| Formula | Symmetry | System | Theory | Remark | Result | experiment |
|---|---|---|---|---|---|---|
| WVSe3Te | P3m1 | same cell size and shape as WMoSe3Te | r²SCAN+D3(BJ) | - | avg. NN distance r_NN 2.557 angstrom; average distance from the V site to its 6 nearest neighbors 2.575 angstrom | - |
| rock-salt GeSe | Fm-3m | - | rVV10 | doubtful | avg. NN distance r_NN 2.870 angstrom; a-axis lattice constant 5.740 angstrom; average distance from the Se site to its 6 nearest neighbors 2.870 angstrom | a = 5.73 Å (high-temperature cubic B1) |
| MgMoTeO6 | P312 | same cell size and shape as MgMnTeO6 | PBEsol | - | avg. NN distance r_NN 1.941 angstrom; average distance from the Mo site to its 6 nearest neighbors 1.911 angstrom | - |
| MgCd2S2Se | I-4m2 | +2.4% biaxial strain in the (001) plane, other dimensions held | r²SCAN | - | avg. NN distance r_NN 2.564 angstrom; min. Mg–1NN distance 2.505 angstrom; maximum first-shell Mg–neighbour separation r_max 2.505 angstrom | - |
| Zn6Se5O | Pm | on the lattice of Zn6S5O | r²SCAN | - | avg. NN distance r_NN 2.200 angstrom; average distance from the Se site to its 4 nearest neighbors 2.342 angstrom | - |
| Cd2ZnSeTe2 | I-4m2 | shear strain of +3.6% between the [001] and [100] directions | HSE06 | - | avg. NN distance r_NN 2.670 angstrom; min. Te–1NN distance 2.659 angstrom; maximum first-shell Te–neighbour separation r_max 2.829 angstrom | - |
| Au4PdSn3 | Pmm2 | - | r²SCAN | doubtful: two programs disagree under PBEsol | avg. NN distance r_NN 2.786 angstrom; a-axis lattice constant 4.340 angstrom; lattice constant b 5.708 angstrom; c-axis length 6.997 angstrom | - |
| ordered Sc0.25Ga0.25Al0.5N | Pmm2 | (001)-plane biaxial strain: +2%, cell clamped out of plane | r²SCAN | - | avg. NN distance r_NN 1.959 angstrom; min. Al–1NN distance 1.935 angstrom; maximum first-shell Al–neighbour separation r_max 1.943 angstrom | - |
| Hg3Zn4Se7 | I-4m2 | on the lattice of Hg3Zn4S7 | r²SCAN | - | avg. NN distance r_NN 2.392 angstrom; average distance from the Se site to its 4 nearest neighbors 2.435 angstrom | - |
| stannite Cu2HgSnSe4 | - | shear strain of +3% between the [001] and [110] directions | r²SCAN | - | avg. NN distance r_NN 2.469 angstrom; min. Se–1NN distance 2.414 angstrom; maximum first-shell Se–neighbour separation r_max 2.692 angstrom | - |
| ordered Sn0.5Si0.5P | I-42d | same cell size and shape as ZnSiP2 | r²SCAN | - | avg. NN distance r_NN 2.230 angstrom; average distance from the Sn site to its 4 nearest neighbors 2.509 angstrom | - |
| ordered BeZn0.5Cd0.5S2 | Pm | same cell size and shape as Be2ZnCdSe4 | r²SCAN | - | avg. NN distance r_NN 2.278 angstrom; average distance from the S site to its first coordination shell 2.386 angstrom | - |
| PbSnSe2 | P4/mmm | (001)-plane biaxial strain: +1.6%, cell clamped out of plane | r²SCAN | - | avg. NN distance r_NN 3.050 angstrom; min. Pb–1NN distance 3.050 angstrom; maximum first-shell Pb–neighbour separation r_max 3.102 angstrom | - |
| V5In | Cmmm | same cell size and shape as V5Al | r²SCAN | - | avg. NN distance r_NN 2.477 angstrom; average distance from the In site to its 14 nearest neighbors 2.820 angstrom | - |
| TiTaPd2Si2 | Amm2 | same cell size and shape as TiTaNi2Si2 | r²SCAN | - | avg. NN distance r_NN 2.510 angstrom; average distance from the Pd site to its first coordination shell 2.617 angstrom | - |
| Zr2ReRh | P4/mmm | on the lattice of Zr2FeRh | r²SCAN | - | avg. NN distance r_NN 2.800 angstrom; average distance from the Re site to its 8 nearest neighbors 2.793 angstrom | - |